At the GGA-PBEsol level, the (100) surface plane of La-Pd-Ag-Sn compound LaPdAgSn2 [P4/nmm] (film thickness 9.1 Å) shows an E_surf of 1.09 J m-2.

According to SevenNet-l3i5 (machine-learned potential), the (10-10) surface plane of MgAl2B6 (magnesium aluminum boride) [P6/mmm] (film thickness 4.5 Å) has an E_surf of 2.54 J m-2.

According to GGA-PBEsol, the (0001) surface of Ni3Cu2Al [P-3m1] (18.5 Å film) has an E_surf of 2.20 J m-2.

According to PET-OMAD-S (machine-learned potential), the (010) surface of Au3InAl [P21/m] (8.5 Å film) has an E_surf of 0.88 J m-2.

At the rMS-RPBEl level, the (100) surface plane of Ag-Al compound AgAl [P4/mmm] (film thickness 12.8 Å) (remark: doubtful: it includes the strain energy of another functional's geometry) shows an E_surf of 0.94 J m-2.

At the r²SCAN level, the (110) surface plane of Ti-Al compound Ti3Al7 [C2/m] (film thickness 11.2 Å) shows an E_surf of 1.84 J m-2.

At the MACE-MPA-0 (machine-learned potential) level, the (11-20) surface plane of La-Pt-Al compound La2PtAl [R3m] (film thickness 6.8 Å) shows an E_surf of 0.86 J m-2.

According to rev-vdW-DF2, the (100) surface plane of YCuSb2 (yttrium copper antimonide) [P4/nmm] (film thickness 4.3 Å) (remark: doubtful: it includes the strain energy of another functional's geometry) has an E_surf of 0.91 J m-2.